First-principles data

According to HSE06, Ti substituting for Si in Y5Si3 (space group P63/mcm) (1 in 12) has a DOS within ~0.4 eV of EF of 0.442 states/eV per atom, a spin polarization around the Fermi energy of -7.08 %, a net spin magnetic moment per cell of 5.865 μ_B and a max. atomic spin moment ms of 2.147 μ_B.